{"formula": "O (oxygen)", "sg": "C2/c, monoclinic", "xc": "rVV10", "energy difference ΔE with respect to the Cmcm phase [meV atom⁻¹]": 120.1}
{"formula": "CSe2 (carbon diselenide)", "sg": "P42/mnm, tetragonal", "case": "input structure in space group P42/mnm", "xc": "DD-r²SCANH", "computed energy band gap [eV]": 4.59}
{"formula": "Rh2CuAl4", "sg": "R-3m, rhombohedral", "xc": "HLE17", "computed energy band gap [eV]": 0.00}
{"formula": "MoPd2Ag", "sg": "P4/mmm, tetragonal", "case": "at p = 16 GPa", "xc": "DFT-PBEsol", "lattice parameter along the a axis [Å]": 3.939, "c [Å]": 3.702, "ρ_calc [g/cc]": 12.04, "mean NN distance [Å]": 2.703, "average Mo-site bond length (12 nearest neighbors) [Å]": 2.730}
{"formula": "Mg3AsCl3", "sg": "Pm, monoclinic", "xc": "DFT-r2SCAN", "ρ_calc [g/cc]": 2.114, "mean NN distance [Å]": 2.446, "lattice parameter along the a axis [Å]": 6.706, "lattice parameter b [Å]": 4.261, "c [Å]": 6.990, "angle β between the conventional lattice vectors a and c [degrees]": 91.45}
{"formula": "Sc3SbIn2F14", "sg": "Imm2, orthorhombic", "case": "at p = 15 GPa", "xc": "DFT-r2SCAN", "electron band mass [m0]": 2.77}
{"formula": "LuMg2La", "sg": "Fm-3m, cubic", "xc": "SevenNet-0 (machine-learned potential)", "formation enthalpy [eV/atom]": -0.08}
{"formula": "ordered HgSe0.75Te0.25", "sg": "R3m, rhombohedral", "xc": "AM05", "computed energy band gap [eV]": 0.00}
{"formula": "ordered PtSe1.8Te0.2", "sg": "Cm, monoclinic", "xc": "r²SCAN+D3(BJ)", "formation enthalpy [eV/atom]": -0.44}
{"formula": "Sr2Cu2O5", "sg": "Pbam, orthorhombic", "case": "[100] axis strained uniaxially by +2.4%", "xc": "DFT-PBEsol", "DOS within ~0.4 eV of EF [states/eV per atom]": 0.559, "strain energy [meV atom⁻¹]": 2.812, "uniaxial tensile stress (negative in compression) [GPa]": 3.077}
{"formula": "RbKSrCr2O8", "sg": "R3m, rhombohedral", "xc": "DFT-HSE06", "cell volume per atom [Å3/atom]": 15.8}
{"formula": "Mg5BeNiO8", "sg": "Immm, orthorhombic", "xc": "r²SCAN+rVV10", "computed energy band gap [eV]": 1.95}
{"formula": "Hf4NbMoN6", "sg": "Amm2", "xc": "DFT (LDA)", "DOS within ~0.4 eV of EF [states/eV per atom]": 0.332}
{"formula": "NiAl3 (nickel trialuminide)", "sg": "Pmmm, orthorhombic", "case": "-0.8% equibiaxial strain in (010)", "xc": "DFT-HSE06", "DOS within ~0.2 eV of EF [states/eV per atom]": 0.301, "avg. Fermi velocity vF [10⁵ m/s]": 9.835}
{"formula": "C2H6N10S2", "sg": "P-1", "xc": "rVV10", "cell volume per atom [Å3/atom]": 10.6}
{"formula": "Ir3RuO8", "sg": "Immm", "case": "+3% uniaxial strain along [100]", "xc": "DFT-r2SCAN", "computed energy band gap [eV]": 0.00}
{"formula": "NaSrHgBi", "sg": "F-43m, cubic", "case": "-4.5% (001) biaxial strain, out-of-plane dimension fixed", "xc": "mTASK", "computed Eg^dir [eV]": 1.313}
{"formula": "ZnHgSb", "sg": "P63mc, hexagonal", "xc": "DFT-r2SCAN", "remark": "doubtful", "DOS within ~0.2 eV of EF [states/eV per atom]": 0.434}
{"formula": "Mn2PtPdNi2", "sg": "P4/mmm, tetragonal", "case": "at p = 4 GPa", "xc": "PBEsol+SOC", "net magnetic moment μ [Bohr magnetons per atom]": 1.47}
{"formula": "Ga5B3N7Sb", "sg": "P3m1, trigonal", "xc": "HISS", "computed energy band gap [eV]": 0.00}
{"formula": "Mg2AlSi2", "sg": "Immm, orthorhombic", "case": "[010] axis strained uniaxially by +0.8%", "xc": "DFT-PBEsol", "DOS within ~0.2 eV of EF [states/eV per atom]": 0.363, "strain energy [meV atom⁻¹]": 0.535, "uniaxial tensile stress (negative in compression) [GPa]": 1.062}
{"formula": "ordered Sn0.5Si3Ge2.5C", "sg": "R3m, rhombohedral", "case": "at p = 6 GPa", "xc": "DFT-r2SCAN", "cell volume per atom [Å3/atom]": 17.9}
{"formula": "Ta3V3In2", "sg": "I4mm, tetragonal", "xc": "DFT-PBEsol", "lowest optical phonon frequency at Γ (imaginary shown as negative) [cm^-1]": 90.65}
{"formula": "Ni3Sb", "sg": "P63/mmc, hexagonal", "xc": "mBEEF", "computed energy band gap [eV]": 0.00}